{"compound": "fluorinated (-111) facet of m-HfO2 (θ_F = 18.3 nm⁻²)", "system": "surface Hf atom (bonded to 3 O, 4 F and H; 2.1 Å below the adsorbate-free surface's top heavy atom) beside intact adsorbed SiH2(NHtBu)2, surface coverage 0.76 nm⁻²", "method": "r2SCAN+rVV10", "remark": "the surface is metastable, as it has a lower form; a bond of the surface opens", "minimum Hf–O bond length [Å]": 1.96, "longest Hf–O bond length [Å]": 2.26, "minimum Hf–F bond length [Å]": 2.03, "longest Hf–F bond length [Å]": 2.39, "internuclear distance of the hafnium-hydrogen bond [Å]": 2.08}